With r2SCAN+D3(BJ), we obtain for Ga2AlSbAs2 (space group P3m1) (remark: doubtful: it includes the strain energy of another functional's geometry) an alloy formation enthalpy from the P3m1 parent compounds Ga3SbAs2 and Al3SbAs2 of -5.399 meV atom⁻¹.